* InAl3P4 (space group P-43m), Ge on In's site, an ordered alloy, with the pure elements as reservoirs: rev-vdW-DF2 with HSE06 band edges (remark: not checked against measurements) formation energy (E$_{F}$ = E$_{g}$/2) 0.38 eV, defect charge state q (E$_{F}$ at midgap) 1 e
* the gas-phase dissociative electron attachment e⁻ + NbCl4(NHtBu) → NbCl3(NHtBu)⁻ + Cl: PBE0-D3(BJ)//ωB97X-D3(BJ) (remark: not checked against measurements) reaction threshold energy from thermochemistry at 0 K 1.28 eV
* fluorine-terminated rutile SnO$_{2}$(110) at 9.3 F nm⁻², reaction Sn* + 4 F* + 2 CH3SH(g) → Sn vacancy + SnF2(SCH3)2(g) + 2 HF(g) at a top Sn atom (originally bonded to 5 O and 1 F), surface area of 1.29 nm² per cell: ωB97M-V//r²SCAN+rVV10 (remark: r2SCAN+rVV10 missed its lab check on which materials etch; sensitive to the slab's thickness) overall reaction energy per atom removed 5.43 eV
* AlSc (space group Pm$\bar{3}$m, cubic), vacancy-mediated migration of Si, Si substituting for Sc together with an Sc vacancy as the initial state, whose lowest-energy solute-vacancy complex places Si on an Al site: r²SCAN (remark: not checked against measurements; may not be converged with the cell's size; the host rearranges differently round the pair and the lone vacancy) E$_{b}$(solute–vacancy), with E$_{b}$ > 0 for attraction 0.49 eV
* zinc-blende GaP, Ir$_{\mathrm{Ga}}$ center, charge +2, atom: P with 1 Ir at 2.27 Å and 3 Ga at 2.43 Å, 2.3 Å from the defect: r²SCAN P Bader charge q (ground state) -0.43 e, Bader charge difference Δq of P (defective minus pristine crystal) 0.37 e
* cubic CdTe, Mo$_{\mathrm{i}}$ center: DD-RSH-CAM (remark: a lower state may be missing; this method missed its lab check on levels) zero-phonon line for electron capture in charge state +2 1.23 eV, Franck–Condon shift for electron capture at charge +2 0.65 eV, E$_{em}$ (radiative e⁻ capture, initial charge +2) 0.58 eV, luminescence band width at 300 K for capture of an electron by the defect with charge +2 0.44 eV
* amorphous indium tungsten zinc oxide (In:W:Zn = 3:1:2 in atomic ratio) with interstitial hydrogen, charge +1 (hydroxyl), O–In bond length 2.13 Å, O–Zn 2.14 and 2.39 Å, H to next O 2.05 Å: r²SCAN (remark: a learned potential made the glass; this method's wavenumbers just missed their lab check) O-H stretching mode frequency (harmonic) 3495 cm-1, bond length d(O-H) 0.978 angstrom, QTAIM charge of H 0.58 e
* atomic N adsorbed on β-Si3N4(0001) with 6.0 Si-H and 6.0 NH per nm², coverage of 0.67 × 10¹⁴ cm⁻²: r²SCAN+rVV10 (remark: at best metastable, as a reacted form is lower in r2SCAN+rVV10; a bond of the surface opens) deformation energy of the substrate 4.22 eV, interaction term of the adsorption energy, with adsorbate and surface in their deformed geometries -6.00 eV, nonlocal correlation contribution to the adsorption energy (dispersion) -0.10 eV, zero-point energy change upon adsorption (ΔZPE) 0.12 eV, largest harmonic wavenumber of the adsorbed species 1422 cm-1
* parallel bilayer of H-WTe2 on ZrS2 in AbC AbA stacking, sites labeled bottom to top, uppercase for anions and lowercase for cations, strained to the same lattice parameter: optB86b-vdW (remark: not checked against measurements; rough, as the gap is nearly or fully closed) out-of-plane potential difference (top minus bottom, in vacuum) 635.0 mV, interlayer shear mode (SM) frequency for rigid layers 19.3 cm-1, interlayer breathing mode of rigid layers 33.2 cm-1
* monoclinic ZrO$_{2}$, Ge$_{\mathrm{Zr}}$-Hf$_{\mathrm{Zr}}$ complex, charge +1, spin 1/2, about C1 symmetry, nucleus: O with 1 Ge at 1.89 Å and 2 Zr at 2.14 to 2.28 Å, 2.63 Å from the atom with the most spin: r²SCAN on HSE06 geometries (remark: in a test radical the isotropic part was over 25% off the all-electron value) ¹⁷O Fermi contact term -4.95 MHz, A$_{dip}$(¹⁷O) (A∥ = A$_{iso}$ + 2A_dip) -7.85 MHz
* reactant complex of the gas-phase ligand exchange PtH(CH3)(cod) + BH3 → PtH2(cod) + BH2CH3, singlet; cod: 1,5-cyclooctadiene: PW6B95-D3(BJ)//ωB97X-D3(BJ) (remark: not checked against measurements) 298 K enthalpy referenced to the isolated reactants -118.9 kJ/mol
* a-HfO$_{2}$ carrying 6.7 OH nm⁻², 0.8 nm⁻² of which were then replaced by F, recoil ejection of HfF from the surface, single trajectory, 15.4 eV kick to the whole HfF group along the outward normal (6 Hf-O surface bonds, Hf 1.67 Å below the topmost atom), 1.19 nm² cell at 0 K, fragment taken as the kicked atoms with the ligands they carried, less any lost on the way: r²SCAN molecular dynamics (remark: may be off, as the trajectory didn't conserve energy well; a learned potential made the glass) KE_⊥ of the departing fragment at 137.63 fs 2.62 eV, KE_⊥ of the departing fragment at 170.62 fs 2.36 eV, KE_⊥ of the departing fragment at 200.13 fs 3.61 eV, KE_⊥ of the departing fragment at 228.26 fs 2.93 eV, KE_⊥ of the departing fragment at 258.12 fs 2.62 eV
* bilayer of H-MoSeTe (Se-Mo-Te from the bottom) on H-MoSeTe (Te-Mo-Se from the bottom) sliding from AbA BcB to AbA CaC stacking, stacking listed bottom to top, anions in uppercase: LDA (remark: not checked against measurements) formation energy of a shear domain wall within the FK model 1.089 eV/nm, tensile domain wall energy γ$_{DW}$ from the Frenkel-Kontorova model 1.723 eV/nm, tensile soliton width (Frenkel-Kontorova model) 5.03 nm
* W(110) clean surface, reaction F* + SiMe3* → SiMe3F (ligand's removal by a reducing agent's fragment; following SiMe3F → SiMe3* + F*; the grafted Si is bonded to three W of the surface), A = 1.13 nm² per surface cell: r²SCAN+rVV10 (remark: not checked against measurements; a higher saddle may lie on the way; other bonds change too) energetic span of the reaction path, desorption included (largest rise from any state to a later one) 1.40 eV
* α-Al$_{2}$O$_{3}$, Ca$_{\mathrm{Al}}$-F$_{\mathrm{O}}$ complex, charge -1, spin 1/2, about C1 symmetry, nucleus: Al with 5 O at 1.81 to 2.04 Å, 2.72 Å from the atom with the most spin: HSE (remark: this charge is never the stable one; the isotropic part lacks core polarization) ²⁷Al principal hyperfine constant A$_{ii}$ (smallest in magnitude) 127 MHz, ²⁷Al principal hyperfine constant A$_{ii}$ (middle in magnitude) 127 MHz, ²⁷Al principal hyperfine constant A$_{ii}$ (largest in magnitude) 152 MHz
* amorphous oxide with a metal composition of In:Ga:Zn = 2:1:2, O atom (bonded to 2 In and 2 Zn; 2.62 Å from the defect) at an O vacancy with one H 2.2 Å away (charge -1; as H on metal; the missing O was bonded to 3 In and 1 Ga; the metals nearest to the vacant site are Ga at 1.6 Å, In at 2.2 Å, In at 2.5 Å, In at 2.5 Å and Ga at 3.4 Å): r²SCAN (remark: not checked against measurements; a learned potential made the glass; it may ionize in a larger cell; metals trap two of the electrons, and in HSE06 such forms are almost never as stable as charge +1; without the cell's charged background, about 0.2 eV higher per unit of positive charge; with the core hole its sign may differ) O 1s XPS binding energy shift (initial-state approximation) referenced to the mean of all O sites in the defect-free film -0.49 eV, change in the atom's initial-state O 1s binding energy on introducing the defect -0.29 eV